First-principles data

Crystal & Symmetry & Case & Functional & Remark & Surface energy [J/m2] \\
\hline
Zn$_{2}$In$_{2}$S$_{5}$(01$\bar{1}$2) slab & R3m & - & r2SCAN+rVV10 & - & 0.5 \\
LiZnP(0001) slab & P6$_{3}$/mmc & - & r²SCAN & - & 0.3 \\
Ca$_{2}$CuFeO$_{3}$S(203) slab & P4/nmm & - & r²SCAN & - & 0.9 \\
PbBiFeMoO$_{6}$F(31$\bar{2}$) slab & Cc & - & r2SCAN+rVV10 & may be polar & 0.3 \\
Ag$_{3}$VO$_{4}$(100) slab & Pmn2$_{1}$ & - & r²SCAN & - & 0.4 \\
TiMoCo2Ge2 & I-42d & (100) surface, no spin & r2SCAN+rVV10 & may be polar & 2.9 \\
MnFeB(011) slab & C2/m & - & r²SCAN & - & 2.4 \\
BeB$_{9}$O$_{13}$(OH)$_{3}$(210) slab & P1 & - & r²SCAN & - & 0.6 \\
AgInS$_{2}$(10$\bar{1}$0) slab & P6$_{3}$mc & - & r²SCAN & - & 0.3 \\
Sc$_{2}$NiCu(211) slab & Pm$\bar{3}$m & spin-unpolarized & r²SCAN & - & 1.6 \\
BaGeAs$_{2}$(110) slab & I$\bar{4}$2d & - & r²SCAN & - & 0.4 \\
Ti$_{2}$Co$_{2}$In(110) slab & P4/mbm & - & r²SCAN & - & 1.8 \\
Mn2NbAl & Fm-3m & (110) surface & r²SCAN & - & 1.8 \\
CrCoSi(100) slab & Pnma & - & r²SCAN & may be polar & 2.6 \\
Ag$_{2}$FeSbC$_{2}$O$_{4}$F$_{12}$(211) slab & Cm & - & r2SCAN+rVV10 & may be polar & 0.3 \\
Li4NiCuN2 & P-3m1 & (10-10) surface & r²SCAN & - & 0.5 \\
Cu$_{3}$TaSe$_{3}$S(21$\bar{3}$1) slab & R3m & - & r²SCAN & may be polar & 0.6 \\
CrTa$_{11}$N$_{12}$(11$\bar{2}$2) slab & P$\bar{6}$2m & - & r²SCAN & - & 2.8 \\
Mg$_{9}$Nb$_{7}$O$_{24}$(10$\bar{1}$1) slab & R3 & - & r²SCAN & - & 1.3 \\
V$_{2}$P(160) slab & Amm2 & - & r²SCAN & - & 2.3 \\
NiTi$_{7}$N$_{8}$(102) slab & P2$_{1}$/m & - & r²SCAN & - & 1.3 \\
Zr$_{2}$Ir$_{3}$Pt$_{3}$(112) slab & P4mm & - & r²SCAN & - & 2.6 \\
ZnSn$_{2}$Sb$_{2}$(001) slab & I4$_{1}$/amd & - & r2SCAN+rVV10 & - & 0.5 \\
Mn$_{3}$Ir$_{7}$Al$_{6}$(100) slab & P4mm & - & r²SCAN & - & 2.0 \\
W$_{4}$H$_{3}$(110) slab & I$\bar{4}$3d & - & r²SCAN & - & 0.5 \\
TiCo$_{2}$As(110) slab & Fm$\bar{3}$m & - & r²SCAN & - & 1.2 \\
Cs3LiGe4 & Pnma & (101) surface & r²SCAN & - & 0.3 \\
Nb$_{8}$V$_{10}$Sn$_{5}$SbH$_{2}$(010) slab & Pmmm & - & PBEsol & - & 2.0 \\
Zr$_{3}$MnRuAlO(210) slab & F$\bar{4}$3m & - & r²SCAN & - & 2.1 \\
NaAsN$_{2}$(110) slab & I$\bar{4}$2d & - & r²SCAN & - & 1.4 \\
monoclinic N$_{2}$O$_{4}$(110) slab & P2$_{1}$/c & - & r2SCAN+rVV10 & - & 0.2 \\
BNO$_{4}$(100) slab & Cc & - & r2SCAN+rVV10 & - & 0.1 \\